Calculated properties

Calculations on distorted cubic TaN(100), bare, with adsorbed NbCl₅ (associative (non-dissociative) adsorption at 0.65 nm⁻²) with r²SCAN+rVV10 (remark: distant slab atoms move, so it may depend on the cell's size; the thin slab distorts; the surface is metastable, as it has a lower form) yield a Q_Bader(adsorbate), net of -1.43 e and a Φ(with adsorbate) − Φ(without adsorbate) of 1.47 eV.

With CCSD(T)//ωB97X-D3(BJ), we obtain for the EI fragmentation pathway ClO + e⁻ → O⁺ + Cl + 2e⁻ (gas phase) (remark: not checked against measurements) a thermochemical reaction threshold ΔE(0 K) of 16.11 eV.

Calculations on one impact of a neutral 6.8 eV Xe atom on bare (111) face of Pt (incident angle 30° (0° = normal), undeflected path 0.85 Å from one Pt and 1.93 Å from a second, both in the top layer, sample at 0 K, depths referenced to the topmost host atom, negative outward) with r²SCAN molecular dynamics (remark: one trajectory, not a mean) yield a distance of the incident particle from the nearest target atom 1.3 fs into the simulation of 4.43 Å, a distance of the incident particle from the nearest target atom 24 fs into the simulation of 3.80 Å, a distance of the incident particle from the nearest target atom 44.4 fs into the simulation of 3.27 Å, a distance of the incident particle from the nearest target atom 64.9 fs into the simulation of 2.79 Å, a distance of the incident particle from the nearest target atom 86.4 fs into the simulation of 2.43 Å and a distance of the incident particle from the nearest target atom 118.6 fs into the simulation of 2.17 Å.

Calculations on the C + Tl system (two neutral atoms in free space) (lowest-energy electronic state found) with scalar-relativistic r²SCAN yield an E_HOMO at R = 1.8 Å of -4.98 eV and an E_HOMO at R = 2 Å of -5.21 eV.

With ωB97M-V//ωB97X-D3(BJ), we obtain for the gas-phase DEA channel SiO(OH)₂ + e⁻ → SiO(OH) + OH⁻ (remark: not checked against measurements) a thermochemical reaction threshold ΔE(0 K) of 3.70 eV.

With rev-vdW-DF2, we obtain for the AlH(CH₃)₂* + NiCl₂* → AlH(CH₃)₂Cl* + NiCl* step on the (110) surface of NiAl with mixed Al/Ni termination (remark: this method puts whole depositions too far uphill) a Δ_rE for separately adsorbed species of 0.56 eV.

Calculations on an O atom (bonded to 2 In and 2 Ga; 2.46 Å from the defect) at an O vacancy holding one H (charge -1; as H on metal; the missing O was bonded to 1 In, 1 Ga and 2 Zn; nearest metals Zn at 1.4 Å, Ga at 1.6 Å, Zn at 2.3 Å, In at 2.4 Å and Ga at 3.4 Å) in In-Ga-Zn oxide (amorphous, 1:3:2 metal atomic ratio) with r²SCAN (remark: not checked against measurements; a learned potential made the glass; it may ionize in a larger cell; metals trap two of the electrons, and in HSE06 such forms are almost never as stable as charge +1; without the cell's charged background, about 0.2 eV higher per unit of positive charge; with the core hole its sign may differ) yield an O 1s binding energy shift without final-state effects, relative to the O average in the defect-free film of -0.02 eV and an initial-state contribution to the O 1s binding energy shift, referenced to the same atom with no defect present of -0.42 eV.

With r²SCAN, we obtain for the 11 O atoms (those within 4 Å of the defect) at interstitial H (charge -1; as H on metal; nearest metals Ga at 1.7 Å, Zn at 1.8 Å, Ga at 2.2 Å, Ga at 2.6 Å and In at 3.5 Å) in In-Ga-Zn oxide (amorphous, 1:3:6 metal atomic ratio) (remark: not checked against measurements; a learned potential made the glass; usually not the lowest form at this charge; without the cell's charged background, about 0.2 eV higher per unit of positive charge) an average initial-state O 1s core-level binding energy shift relative to the same atoms in the defect-free structure of -0.18 eV.

Calculations on the reaction N-H* + MoOF4 → N-MoF4(OH)* on (3 NH₂ + 1 NH₃) per 4 top Al atoms on AlN(0001) (lateral cell area: 1.00 nm²) with HSE06-D3(BJ)//r²SCAN+rVV10 (remark: not checked against measurements; other bonds change too; the polar slab has an unscreened field) yield a reaction energy from the separated reactants to the adsorbed products, with the surface annealed of -1.32 eV.

Calculations on the reaction GeH4(g) → GeH3* + H* (dissociative adsorption) at two bonded surface atoms (bare Ge and bare Ge) on H-covered Si(110) surface, apart from the reacting sites (1.25 nm² slab cell) with HSE06-D3(BJ)//r²SCAN+rVV10 (remark: not checked against measurements) yield an adsorption energy of the reactant before it reacts (negative values mean binding) of -0.45 eV and a reaction energy from separated reactants to product of -1.99 eV.

With r²SCAN, we obtain for interstitial As in Al7BN8 (space group Cm) (an ordered alloy) a net atomic charge of As from Bader analysis, defect charge state +3 of 1.40 e, a net atomic charge of As from Bader analysis, defect charge state +2 of 0.93 e, a net atomic charge of As from Bader analysis, defect charge state +1 of 0.62 e, a net atomic charge of As from Bader analysis, defect charge state 0 of -0.07 e, a net atomic charge of As from Bader analysis, defect charge state -1 of -0.61 e and a net atomic charge of As from Bader analysis, defect charge state -2 of -0.93 e.

With r²SCAN+rVV10, we obtain for a perovskite cell of 8 SrTiO₃ units with 2 of its titanium atoms replaced by tin (one quasi-random cell, stress-free, space group Cmc21, pseudocubic axes a ≤ b ≤ c) (remark: not checked against measurements; the cell is polar, so this may be a frozen ferroelectric's response; its symmetry isn't settled; omits the quantum motion that keeps real SrTiO3 non-polar; includes local shifts around the defects) a formal-charge ionic polarization of 9.9 μC cm⁻².